Calculated properties

CaSiCl6 [Fm-3m]
functional: HSE06
electron band mass: 0.45 m0

orthorhombic SbB2NAs2 [Imm2, #44]
functional: r2SCAN
theoretical Eg: 0.00 eV

tetragonal AuCuBa4Sb2 [P4/mmm, #123], fixed Ba4CuAuAs2 cell
functional: r2SCAN
electron band mass: 0.18 m0

W2NiAl3 [R-3m]
functional: EAM (force field)
remark: doubtful: it relaxed to a cell whose proportions differ from the given one's by over 8%
lowest q = 0 optical phonon frequency ν_opt (minus sign if imaginary): 69.00 cm⁻¹

monoclinic Ni4PdCo3 [C2/m, #12]
functional: AM05
theoretical Eg: 0.00 eV

triclinic C12H4I4Se2S4 [P-1, #2], at p = 6 GPa
functional: r2SCAN+rVV10
maximum first-shell S–neighbour separation r_max: 1.711 Å
(V − V0)/V0: -17.16 %

tetragonal Al5N2P2Sb [I-4m2, #119]
functional: PBEsol
V/N: 16.9 Å3/atom

Be2Zn3S4Te [R3m]
functional: PET-OMAD-S (machine-learned potential)
remark: without LO-TO splitting
ω_max(Γ): 612 cm⁻¹

rhombohedral GaIn6N7 [R3, #146]
functional: PET-OMat-S (machine-learned potential)
V/N: 15.4 Å3/atom

Mn2Fe2Co3 [R3m]
functional: SevenNet-0 (machine-learned potential)
C44: 40.00 GPa
Voigt-Reuss-Hill Poisson ratio ν_VRH: 0.387
polycrystalline longitudinal elastic wave velocity vl: 6.615 km/s
polycrystalline transverse sound velocity: 2.836 km/s
Debye temperature (elastic): 428.4 K

monoclinic ordered BiSe1.75S0.25 [Cm, #8], -0.8% uniaxial strain parallel to [010]
functional: r2SCAN+D3(BJ)
unit cell dimension a: 16.72 Å
lattice constant b: 4.110 Å
c-axis lattice parameter: 12.03 Å
density: 7.203 g cm⁻³
average nearest-neighbor distance: 2.586 Å
shortest Se–neighbor distance in the first coordination shell: 2.351 Å

orthorhombic AlMn2TaB4 [Pmmm, #47]
functional: r2SCAN
E_f: -0.50 eV/atom